DFT results

HSE predicts that trigonal Cs₂AgCrCl₆ in P3̄m1, No. 164 has a calculated band gap Eg of 3.09 eV.